{"formula": "ScSbSe3", "case": "sheet, +1.6% biaxial strain in its plane", "xc": "LDA", "remark": "doubtful", "electron affinity [eV]": 5.50}
{"formula": "Sn2SeTe", "case": "2D sheet", "xc": "vdW-DF3-opt2", "electron affinity [eV]": 3.66}
{"formula": "WMoO6", "case": "sheet, +1.6% biaxial strain in its plane", "xc": "PBEsol", "remark": "doubtful", "electron affinity [eV]": 6.85}